DFT results

At the DFT-r2SCAN level, a (110)-oriented intermetallic Fe₁₃Ir₃ surface (No. 123) shows a surface energy γ of 2.54 J/m^2.